Formula & Space group & System & lab value & Method & Calculated electronic band gap [eV] \\
\hline
monoclinic ordered Ba0.5Ca0.5Al4 & C2/m, no. 12 & - & - & AM05 & 0.00 \\
Ti4Mo4C5 & Cm & +2% biaxial strain in the (010) plane & - & DFT-PBE & 0.00 \\
Bi2Te3 & - & sheet & - & SCAN & 1.08 \\
cubic NaTaO3 & - & uniaxial strain ∥ [001]: +3% & unstrained NaTaO3 (orthorhombic, Pnma): band gap 4.1 eV (direct) & hybrid DFT (HSE06) & 3.51 \\
monoclinic WO2 & P21/c, no. 14 & - & - & DFT (LDA) & 0.00 \\
orthorhombic ordered Sr0.5Ca0.5HfO3 & Pmm2, no. 25 & - & - & revTPSS & 4.01 \\
Laves phase KBi2 & - & +3.6% equibiaxial strain in (001) & unstrained KBi2 (Fd-3m): band gap 0 eV (a metal, no gap) & revPBE & 0.00 \\
w-BN & P63mc & - & BN (hexagonal, P63/mmc): band gap 6.4 eV (approximate) & DFT (r2SCAN) & 5.77 \\